Calculated properties

According to HSE06 ΔSCF on r²SCAN+rVV10 geometries, a surface O atom (bonded to 3 Al; 3.2 Å below the adsorbate-free surface's top heavy atom) beside reacted MeOH (split into CH3O (on Al) and H (on O)) on bare amorphous Al2O3 substrate (areal coverage of 0.90 per square nanometer) (remark: one small patch, and a learned potential made the glass; other products may be lower) has an O 1s BE (vs. E_vac of the adsorbate-free surface, one-point calibration to experiment) of 537.02 eV and an O 1s core-level shift with respect to the substrate line of 0.19 eV.

According to PBEsol ΔSCF on r²SCAN+rVV10 geometries, an O atom (in COS; bonded to C, and to Si of the surface; accepting an H bond from O) of reacted COS (turned into C2H3OS (with CH3 from the slab, on Si)) on α-cristobalite SiO2 (101) with a trimethylsiloxy grafting density of 2.4 nm⁻² and a surface OH density of 2.4 nm⁻² (areal coverage of 0.61 per square nanometer) (remark: its lab check passed, but had no case like this; one of several forms of this termination; other products may be lower) has an O 1s BE (vs. E_vac of the adsorbate-free surface, one-point calibration to experiment) of 537.86 eV and an O 1s core-level shift with respect to the substrate line of 0.63 eV.

According to PBEsol ΔSCF on r²SCAN+rVV10 geometries, a surface O atom (bonded to H and 2 Hf; donating an H bond to O; 0.2 Å above the adsorbate-free surface's top heavy atom) beside reacted H2O (split into OH (on Hf) and H (on O)) on bare amorphous HfO2 substrate (areal coverage of 0.84 per square nanometer) (remark: its lab check passed, but had no case like this; one small patch, and a learned potential made the glass; other products may be lower) has an O 1s BE (vs. E_vac of the adsorbate-free surface, one-point calibration to experiment) of 537.03 eV and an O 1s core-level shift with respect to the substrate line of 1.26 eV.

At the HSE06 ΔSCF on r²SCAN+rVV10 geometries level, an O atom (bonded to C and Si, and to Zr of the surface; one of 3 alike) of intact adsorbed Si(OEt)4 on hydroxylated monoclinic ZrO2(-111), with 4.5 bridging OH per nm² (coverage 0.75 per nm²) (remark: its lab check passed, but had no case like this; a bond of the surface opens) shows an O 1s BE (vs. E_vac of the adsorbate-free surface, one-point calibration to experiment) of 537.15 eV and an O 1s core-level shift with respect to the substrate line of 2.51 eV.

According to PBEsol ΔSCF on r²SCAN+rVV10 geometries, a surface O atom (bonded to Mo of the adsorbate; accepting an H bond from O; 2.0 Å above the adsorbate-free surface's top heavy atom) beside reacted MoF6 (turned into F6MoO (with O from the slab, on Zn)) on hydroxylated wurtzite ZnO(10-10) (OH_t 3.0 nm⁻², OH_br 3.0 nm⁻², H2O 3.0 nm⁻²) (areal coverage of 0.75 per square nanometer) (remark: its lab check passed, but had no case like this; other products may be lower; less sure, as electrons probably drifted into a level that the hole pulls down) has an O 1s BE (vs. E_vac of the adsorbate-free surface, one-point calibration to experiment) of 536.15 eV and an O 1s core-level shift with respect to the substrate line of 1.11 eV.

At the r²SCAN ΔSCF on r²SCAN+rVV10 geometries level, a surface O atom (bonded to H and 2 La, and to Ta of the adsorbate; donating an H bond to O; 0.1 Å above the adsorbate-free surface's top heavy atom) beside the adsorbed product of the step O-H* + Ta(NMe2)5 → O-Ta(NMe2)4* + HNMe2 on hydroxyl-covered hexagonal La2O3(0001) bearing 10.0 OH groups per square nanometer (areal coverage of 0.83 per square nanometer) (remark: its lab check passed, but had no case like this; one of several forms of this termination; the surface is metastable, as it has a lower form; the product may have lower forms; a little less sure, as it converged slowly) shows an O 1s BE (vs. E_vac of the adsorbate-free surface, one-point calibration to experiment) of 534.64 eV.